First-principles data

r2SCAN run on monoclinic Ag2HgSiSeS3 (space group Cm, monoclinic) (remark: signs depend on the cell's orientation) finished: ions' part of the Pockels coefficient (r11) = -4.79 pm/V, ions' part of the Pockels coefficient (r42) = 5.59 pm/V, ions' part of the Pockels coefficient (r13) = -4.34 pm/V, ions' part of the Pockels coefficient (r23) = 4.30 pm/V, ions' part of the Pockels coefficient (r51) = -3.27 pm/V, ions' part of the Pockels coefficient (r31) = -0.50 pm/V
r2SCAN run on orthorhombic BaB4S7 (space group Pmn21, orthorhombic) (remark: signs depend on the cell's orientation) finished: ions' part of the Pockels coefficient (r33) = -0.44 pm/V, ions' part of the Pockels coefficient (r51) = -0.19 pm/V, ions' part of the Pockels coefficient (r13) = 0.27 pm/V, ions' part of the Pockels coefficient (r23) = -0.11 pm/V, ions' part of the Pockels coefficient (r42) = 0.03 pm/V
r2SCAN run on orthorhombic CaMg2WN4 (space group Pmn21, orthorhombic) (remark: signs depend on the cell's orientation) finished: ions' part of the Pockels coefficient (r13) = -0.29 pm/V, ions' part of the Pockels coefficient (r51) = -0.07 pm/V, ions' part of the Pockels coefficient (r33) = 0.10 pm/V, ions' part of the Pockels coefficient (r42) = 0.01 pm/V, ions' part of the Pockels coefficient (r23) = 0.06 pm/V
r2SCAN run on tetragonal SrLaAlO4 (space group I4mm, tetragonal) (remark: signs depend on the cell's orientation) finished: ions' part of the Pockels coefficient (r33) = -3.44 pm/V, ions' part of the Pockels coefficient (r13) = 0.70 pm/V, ions' part of the Pockels coefficient (r51) = 0.54 pm/V
r2SCAN run on rhombohedral BiGa3(BO3)4 (space group R32, rhombohedral) (remark: signs depend on the cell's orientation) finished: ions' part of the Pockels coefficient (r11) = -0.36 pm/V, ions' part of the Pockels coefficient (r41) = 0.14 pm/V
r2SCAN run on monoclinic Sr4LaO(BO3)3 (space group Cm, monoclinic) (remark: signs depend on the cell's orientation) finished: ions' part of the Pockels coefficient (r33) = 1.00 pm/V, ions' part of the Pockels coefficient (r53) = 0.86 pm/V, ions' part of the Pockels coefficient (r62) = -0.50 pm/V, ions' part of the Pockels coefficient (r42) = -0.57 pm/V, ions' part of the Pockels coefficient (r21) = -0.29 pm/V, ions' part of the Pockels coefficient (r31) = 0.45 pm/V
r2SCAN and r2SCAN+rVV10 run on orthorhombic Ba2MgAsP (space group Cmc21, orthorhombic) (remark: signs depend on the cell's orientation) finished: ions' part of the Pockels coefficient (r33) = -2.75 pm/V, ions' part of the Pockels coefficient (r23) = 1.53 pm/V, ions' part of the Pockels coefficient (r42) = 1.55 pm/V, ions' part of the Pockels coefficient (r13) = 0.80 pm/V, ions' part of the Pockels coefficient (r51) = 0.45 pm/V
r2SCAN and r2SCAN+rVV10 run on monoclinic BaAg2GeSe2S2 (space group C2, monoclinic) (remark: signs depend on the cell's orientation) finished: ions' part of the Pockels coefficient (r32) = 2.62 pm/V, ions' part of the Pockels coefficient (r12) = -2.15 pm/V, ions' part of the Pockels coefficient (r43) = 2.42 pm/V, ions' part of the Pockels coefficient (r61) = -1.66 pm/V, ions' part of the Pockels coefficient (r41) = -0.62 pm/V, ions' part of the Pockels coefficient (r63) = 0.73 pm/V
r2SCAN run on triclinic CdC7H2O6·3H2O (space group P1, triclinic) (remark: signs depend on the cell's orientation) finished: ions' part of the Pockels coefficient (r33) = -0.23 pm/V, ions' part of the Pockels coefficient (r22) = 0.64 pm/V, ions' part of the Pockels coefficient (r13) = 1.25 pm/V, ions' part of the Pockels coefficient (r53) = -0.74 pm/V, ions' part of the Pockels coefficient (r32) = 0.72 pm/V, ions' part of the Pockels coefficient (r23) = 0.64 pm/V
r2SCAN run on monoclinic Ag2B2Se3S (space group C2, monoclinic) (remark: signs depend on the cell's orientation) finished: ions' part of the Pockels coefficient (r63) = -1.01 pm/V, ions' part of the Pockels coefficient (r32) = -0.33 pm/V, ions' part of the Pockels coefficient (r43) = 0.01 pm/V, ions' part of the Pockels coefficient (r61) = 0.68 pm/V, ions' part of the Pockels coefficient (r12) = 0.39 pm/V, ions' part of the Pockels coefficient (r52) = -0.26 pm/V
r2SCAN run on orthorhombic CaB4O7 (space group Pmn21, orthorhombic) (remark: signs depend on the cell's orientation) finished: ions' part of the Pockels coefficient (r13) = -0.81 pm/V, ions' part of the Pockels coefficient (r23) = -0.63 pm/V, ions' part of the Pockels coefficient (r51) = -0.39 pm/V, ions' part of the Pockels coefficient (r42) = -0.26 pm/V, ions' part of the Pockels coefficient (r33) = -1.12 pm/V
r2SCAN and r2SCAN+rVV10 run on ErAgTe2 (space group P-421m) (remark: signs depend on the cell's orientation) finished: ions' part of the Pockels coefficient (r41) = 1.03 pm/V, ions' part of the Pockels coefficient (r63) = 0.11 pm/V